Simulation summary

Mg2NbRh4In in P4/mmm; r²SCAN; near-Fermi-level density of states (DOS, window half-width ≈ 0.4 eV): 0.311 states/eV per atom
VIr6Rh in P4/mmm; PBEsol+DMFT; largest screened d-shell local moment in the paramagnetic phase: 0.110 μB; largest instantaneous d-shell magnetic moment: 1.811 μB
BaSrCdAs2 in Cmc21; HSEsol; electron band mass: 0.13 mₑ
Y2PdGe2 in P4/mbm, (100) facet, film thickness 6.8 Å; optB88-vdW (remark: doubtful: it includes the strain energy of another functional's geometry); surface energy γ: 1.3 J/m2
FeCoNi2 in Pm; PBEsol (remark: doubtful: it relaxed to a cell whose proportions differ from the given one's by over 8%); net magnetic moment μ: 1.3 μ_B/atom
ScHf5C6 in C2/m, Nb(Hf) (site 1 of 3), substituted fraction x = 1/20; PET-MAD-S 1.6 (machine-learned potential); energy of substitution: 0.3 eV
SrAu2Cu in R-3m, (10-10) surface, 7.7 Å film; r²SCAN; work function Φ: 3.5 eV
UNCl in P4/nmm, (100) surface, 3.8 Å film; PBEsol+SOC (remark: doubtful); near-Fermi-level density of states (DOS, window half-width ≈ 0.2 eV): 1.680 states/eV per atom
CrAu8Ag2 in P-1; PET-OMat-S (machine-learned potential) (remark: not the ground state); wavenumber of the lowest-lying optical phonon at the Brillouin zone centre (negative if imaginary): 47.39 cm^-1
Mg2CdS2Se in Cmc21, (010) facet, film thickness 10.7 Å; HISS (remark: doubtful: it includes the strain energy of another functional's geometry); surface energy γ: 0.5 J/m2
MnFe2Pd2Ni7 in P-4m2, Pt(Pd), substituted fraction x = 1/8; PBEsol; near-Fermi-level density of states (DOS, window half-width ≈ 0.4 eV): 0.832 states/eV per atom; spin polarization around the Fermi energy: -35.03 %; net spin magnetic moment per cell: 57.38 μB; largest local magnetic moment (spin contribution): 3.464 μB
LaPd4Sn2 in P42/mnm, (001) facet, film thickness 4.2 Å; r²SCAN; near-Fermi-level density of states (DOS, window half-width ≈ 0.2 eV): 1.034 states/eV per atom